Computed values

Calculations on TaAl (P-6m2, #187) with HSE06 hybrid DFT yield a volume of 17.1 Å³/atom.
With PET-OMAD-S (machine-learned potential), we obtain for Sc<sub>2</sub>InGa<sub>2</sub>N<sub>5</sub> (C2/m, #12) a volume of 10.8 Å³/atom.
Calculations on ordered Mg<sub>0.2</sub>Zn<sub>0.8</sub>Se (I-4m2, #119) ((001) in-plane biaxial strain of -1.5%) with DFT (PBEsol) yield a volume of 22.8 Å³/atom.
With DFT-LDA, we obtain for Hf<sub>4</sub>InSnN<sub>2</sub> (P-6m2, #187) a volume of 15.9 Å³/atom.